DFT-HSE06 run on a Ga vacancy near the interface of pseudomorphic In0.5Ga0.5As on InP(001), 2.3 Å into the In0.5Ga0.5As from interface 1, at a site bonded to 4 As (remark: one site in one model; the defect moves or rebonds away from this site) finished: net spin moment, q = +1 = 0.00 μB, shortest As-As distance across the vacancy in charge state +1 = 2.48 Å
DFT-r2SCAN run on amorphous In-Ga-Zn oxide (In:Ga:Zn = 5:1:6), O atom (neighbours Zn at 1.93 Å (which has 4 O), In at 2.13 Å (6 O), In at 2.20 Å (5 O); 2.59 Å from the defect) at interstitial H (charge -1; as H on metal; nearest metals In at 1.9 Å, In at 2.1 Å, Zn at 2.7 Å, Zn at 2.9 Å and In at 3.1 Å) (remark: not checked against measurements; a learned potential made the glass; usually not the lowest form at this charge; without the cell's charged background, about 0.2 eV higher per unit of positive charge; with the core hole its sign may differ) finished: O 1s XPS binding energy shift (initial-state approximation) referenced to the mean of all O sites in the defect-free film = -0.75 eV, initial-state oxygen 1s core-electron binding energy minus that of the same atom without the defect = -0.52 eV
DFT-HSE06 run on regular Si-Ge bond near the interface of SiO2 on Ge(001), 0.2 Å into the amorphous SiO2 from interface 2, total charge 0, reaction: Si-Ge + HF → Si-F + H-Ge (remark: one path at one site in one model; an end point may not be fully relaxed; more than one step, with one saddle converged; the path dips below its start; not checked against measurements) finished: activation energy of the forward reaction = 1.51 eV
DFT-r2SCAN run on O interstitial near the SiO2/Si(001) interface (model 3), depth of 2.4 Å in amorphous SiO2 from interface 1, 2 Si neighbor(s) in charge state 0, 2 Si neighbor(s) in charge state -2 (remark: one site in one model; the defect moves or rebonds away from this site; its depth differs with its charge; the same calculation in HSE06 missed its lab check) finished: ε(0/-1) − E_VBM, Si = 0.02 eV, ε(-1/-2) − E_VBM, Si = 0.72 eV
HSE06+D3(BJ)//r2SCAN+rVV10 run on a 2-atom Cu cluster on Si(100)-(2×1), with one Cl on each dimer atom, unreacted with the surface (remark: the same calculation in r2SCAN+rVV10 missed its lab check; an atom lies within the surface; rests on an intact structure that is metastable against reacting with the surface) finished: relative energy of the upright or heaped isomer with respect to the flat-lying isomer = -0.14 eV
PBE0-D3(BJ)/SMD//B3LYP-D4 run on aqueous cleavage of the Si-O bond of SiF-O at a corner of the cube Si8O12, whose other corners bear H (a cluster model of SiO2) by F⁻, extra explicit waters: 3, etchant: 1 M, mechanism: associative (remark: this method missed its lab check; the change with temperature is unreliable) finished: log₁₀(k_TST/s⁻¹) per bond (80 °C, [etchant] = 1 M) = 0.6
HSE06 on r2SCAN geometries run on In-Zn-O in the amorphous phase (In:Zn at. ratio 2:1), In atom (bonded to 6 O at 2.15 to 2.30 Å), quenched sample no. 5, free of defects (remark: such values missed their lab check, which had only other elements; a learned potential made the glass) finished: indium-115 quadrupolar coupling C_Q = 94 MHz
DFT-PBEsol run on hcp Co, V_Co-mediated W_Co diffusion, path: the lowest for long-range travel finished: migration barrier Em = 0.95 eV
harmonic transition-state theory on optB88-vdW//rev-vdW-DF2 run on reaction Al(C2H5)(EtCp)* → Al(EtCp)* + C2H5* on Al-terminated Ni2Al3(10-11) (remark: the same calculation in rev-vdW-DF2 missed its lab check on barriers; the barrier may be too low, as DFT didn't follow the whole path; the barrier may be far too high, as the path may not begin at the reactant's lowest pose) finished: log10 of the reverse rate coefficient in s⁻¹ per surface site at 300 °C, for unit coverages of the reacting species = 5.8
PW6B95-D3(BJ)//ωB97X-D3(BJ) run on gas-phase proton-transfer reaction Hf(OH)3I + H2O → Hf(OH)4 + HI (remark: the same calculation in ωB97M-V missed its lab check on activation energies; the saddle lies below the separated products) finished: Δ‡H at 298 K (singlet PES, referenced to separated reactants) = 21.4 kJ/mol
r2SCAN on HSE06 geometries run on baddeleyite-type HfO2, F dopant on an O site next to a Nb dopant on a Hf site, charge -1, spin 1/2, on the O site with 3 Hf at a mean 2.08 Å, about C1 symmetry, nucleus: Nb with 6 O at 2.10 to 2.28 Å and 1 F at 2.24 Å, part of the defect and with the most spin (remark: not checked against measurements; this charge is never the stable one; the sign means little, as η is near 1) finished: nuclear quadrupole coupling constant for niobium-93 = 29.1 MHz
HSE06 at r2SCAN's lattice run on zinc-blende SiGe [F-43m], P on Si's site next to interstitial F, an ordered alloy, charge 0, Cs symmetry finished: length of the F–Si bond at the defect center in a supercell of 64 lattice sites with single-k-point sampling = 1.810 Å, average P–Ge bond length (4 bonds of the defect P, 64-site supercell, single k-point) = 2.426 Å
r2SCAN+rVV10 run on Al,W co-doped antipolar orthorhombic Pbca Hf0.5Zr0.5O2 with 12.5% Al and 6.25% W on the cation sites, no applied stress, one SQS realization with cell contents Hf13Zr13Al4W2O64 finished: cell volume divided by the number of cation sites = 32.31 Å3
r2SCAN-D4/SMD//B3LYP-D4 run on OH⁻-induced splitting of Si(OH)F2-OSiH3 (SiO2 model cluster) at its Si–O bond under aqueous conditions, extra explicit waters: 2, etchant: 1 M, mechanism: associative (remark: this method missed its lab check) finished: Gibbs energy of activation at 25 °C taken as the largest increase from the reactants or any preceding minimum = 47.5 kJ/mol, log₁₀(k_TST/s⁻¹) per bond (25 °C, [etchant] = 1 M) = 4.5
PBEsol on r2SCAN geometries run on Sc-Al compound ScAl [Pm-3m, cubic], vacancy-mediated W diffusion, occupying the Al lattice site, associated with a missing Al atom (remark: not checked against measurements) finished: binding energy of the solute–vacancy pair (positive values mean binding) = -0.15 eV
G0W0@ωB97X-D3(BJ)//ωB97X-D3(BJ) run on gaseous SbF2Br, name: bromodifluoroantimony finished: binding energy of occupied level 1 counted down from the HOMO, degenerate levels counted once = 11.1 eV
DFT-r2SCAN run on defect complex of an oxygen vacancy and an added nitrogen atom near the a-SiO2/a-InGaZnO4 heterointerface, 2.2 angstroms inside the InGaZnO4 (amorphous) from interface 2 (remark: one site in one model; the defect moves or rebonds away from this site; an unsure charge correction; a lower structure may be missing; the passivant doesn't stay bonded at the defect; includes a wider rearrangement of the stack; not checked against measurements) finished: energy of reaction for passivation, atoms referenced to N2 molecules, Fermi energy at midgap of a-InGaZnO4 (negative = exothermic) = 1.43 eV, E_reaction (passivation by NH3, −3/2 H2) at EF = E_midgap of a-InGaZnO4, negative for exothermic = 2.42 eV
transition-state theory on r2SCAN+rVV10 run on isolated Cu(ads) at step B (triangular microfacet) of Ag(111) (remark: this method missed its lab check on barriers; only a scale, as the barrier is under 3 kT) finished: intralayer hop rate per path on the terrace, 25 °C = 1.1e+11 s⁻¹, intralayer hop rate per path on the terrace, 100 °C = 1.9e+11 s⁻¹, intralayer hop rate per path on the terrace, 250 °C = 3.8e+11 s⁻¹, intralayer hop rate per path on the terrace, 400 °C = 5.5e+11 s⁻¹
harmonic transition-state theory on RPBE//rev-vdW-DF2 run on reaction Ru(acac)2(CO)2* → Ru(acac)2(CO)* + CO* on Al-terminated RuAl(100) precovered with 22.3 Ru per nm², 1.61 nm² cell, acac: acetylacetonate (remark: the program warned about an electronic state; the search may have missed a lower arrangement of the layer; may be too fast, as any rise to the separated fragments isn't counted) finished: log10 kf(200 °C) in s⁻¹ = 1.0, log10 kf(300 °C) in s⁻¹ = 3.3, log10 kf(400 °C) in s⁻¹ = 4.9, log10 of the fraction of gas-phase collisions with the surface that lead to reaction at 300 °C = -4.0
DFT-r2SCAN run on Sn-doped tetragonal ZrO2 (P42/nmc) with 6.25% of the cation sites substituted, coherent with the (111) plane of the polar phase at 0% biaxial strain, in its own most stable orientation, one SQS supercell (Zr30Sn2O64) (remark: not checked against measurements) finished: mean optical dielectric constant = 5.03
ωB97M-V//ωB97X-D3(BJ) run on gas-phase dissociation SeMe(NEt2)⁺ → SeMe⁺ + NEt2 (remark: not checked against measurements; the ion is at best metastable) finished: 0 K dissociation energy = 3.65 eV
r2SCAN+rVV10 run on amorphous SiO2 with 4.1 OH per nm², band of the bend of OH bonded to Si (mixed with the Si-O stretch of OH bonded to Si; 2 modes per cell) at the reacting site after the step O-H* + O-HfI3* → (O)2HfI2* + HI (earlier: HfI4 binds at O-H and loses I as HI), 1.5 nm² cell (remark: such values missed their lab check in r2SCAN+rVV10; one small patch, and a learned potential made the glass; the product may have lower forms; less sure, as it couples to atoms that were held) finished: intensity-weighted ⟨ν̃_harm⟩ = 887 cm⁻¹
r2SCAN on r2SCAN+rVV10 geometries run on OH-terminated GaN(0001) with H2O replacing OH on one in four of the top Ga atoms, C atom (in C5HF6O2, which has no bond to the surface; bonded to H and 2 C) of reacted hexafluoroacetylacetone (enol) (split into C5HF6O2 (with no bond to the surface) and H (on O)), adsorbed at a surface density of 0.95 × 10¹⁴ per cm² (remark: the slab has an unscreened polarization field; the surface is metastable, as it has a lower form; other products may be lower) finished: Bader atomic charge q(C) in the electronic ground state = 0.04 e, Bader charge of C with the core hole (hole charge included) = -1.23 e, Bader electron gain ΔN of the adsorbate in response to core ionization (overestimates the transferred charge) = 0.10
ωB97M-V/SMD//B3LYP-D4 run on fourth transition state in the aqueous cleavage of the Si-N bond of Si(NH2)(OH)2-NHSiH3 (a cluster model of silicon nitride) by HF2⁻ with NH4⁺, 3 further explicit waters, etchant at 1 mol/L, its parts already together, associative path; at this point: Si-N breaks finished: WBI of the Si–N bond to the leaving group = 0.21, intrinsic atomic orbital (IAO) charge on the Si center = 1.88 e, partial charge on the leaving nitrogen from intrinsic atomic orbital analysis = -0.97 e
DFT-HSE06 run on monoclinic ZrO2 [P21/c], Cl on O's site next to La on Zr's site, in its lowest form at each charge (remark: not checked against measurements) finished: Ω_rel at q = 0 = 16.2 Å3, rate of change of formation energy with (001) in-plane biaxial tensile strain at charge 0 = -465 meV/%, dE_f/dε (uniaxial stress ∥ [100], tensile ε > 0, q = 0) = -75 meV/%
TASK on r2SCAN geometries run on AlP (F-43m) with Zn on 1.56% of the Al sites (3.8×10²⁰ cm⁻³), periodic array of neutral dopants, at the undoped r2SCAN lattice, no spin-orbit coupling (remark: not checked against measurements) finished: EV − EF = 0.078 eV, CBM position above EF = 2.502 eV
DFT-r2SCAN run on In-Ga-O in the amorphous phase (In:Ga at. ratio 1:5), O atom (bonded to 1 In and 2 Ga at 1.97 to 2.10 Å), quenched sample no. 4, free of defects (remark: such values missed their lab check; a learned potential made the glass) finished: ¹⁷O quadrupole coupling C_Q (eQV_zz/h) = 5.01 MHz, electric field gradient asymmetry parameter = 0.23
r2SCAN on HSE06 geometries run on θ-Al2O3 [C2/m], Ga on Al's site next to a vacancy of Al, charge -2, spin 1/2, on the Al site with 4 O at a mean 1.77 Å and the Al site with 4 O at a mean 1.77 Å, about C1 symmetry, nucleus: Al with 6 O at 1.84 to 2.05 Å, 1.89 Å from the atom with the most spin finished: ²⁷Al CQ = 3.79 MHz, Voronoi spin population of the atom = -0.006 electrons
RPBE//r2SCAN+rVV10 run on initially clean anatase TiO2(001) after substitution of 5.5 O atoms per nm², each by 2 F, removal of one surface atom as TiF4(g), lateral cell area of 1.28 nm² (remark: not checked against measurements; an upper bound; the starting surface has a lower form) finished: E_removal (easiest site found, any ligands from the surface) = 0.88 eV
RPBE//rev-vdW-DF2 run on dissociation of adsorbed AlH2(dmap) into adsorbed AlH2 and adsorbed dmap on Ni(111), dmap: 1-dimethylamino-2-propoxide (remark: only an estimate, as no saddle converged; a reactant or product has no intact minimum; further bonds break past the saddle) finished: Ea from the adsorbed reactant = 2.04 eV, Ea,app (from the gas-phase reactant) = 1.32 eV
DFT-r2SCAN run on zinc-blende ZnS [F-43m], Pb on Zn's site, charge 0 (remark: such values missed their lab check, which had only other elements) finished: mean initial-state S 2p binding energy shift of 4 atoms at 2.7 Å from the defect centre, relative to the pristine crystal = -0.35 eV, mean initial-state Zn 2p binding energy shift of 11 atoms at 3.9 Å from the defect centre, relative to the pristine crystal = 0.01 eV, mean initial-state S 2p binding energy shift of 4 atoms at 4.5 Å from the defect centre, relative to the pristine crystal = 0.05 eV, ΔEB(Zn 2p) w.r.t. perfect bulk (initial-state approx., 1 atom, 5.4 Å from defect center) = 0.02 eV
binary-encounter-Bethe (BEB) theory on G0W0 levels//ωB97X-D3(BJ) run on gaseous Zr(NMe2)2, name: bis(dimethylamido)zirconium (remark: not checked against measurements; a ground state's spin is unsure; spin-contaminated) finished: total ionization cross section at an incident electron energy of 8 eV = 1.63 Å², total ionization cross section at an incident electron energy of 10 eV = 3.22 Å², total ionization cross section at an incident electron energy of 12 eV = 4.86 Å², total ionization cross section at an incident electron energy of 15 eV = 7.43 Å², total ionization cross section at an incident electron energy of 20 eV = 12.4 Å², total ionization cross section at an incident electron energy of 30 eV = 19.0 Å²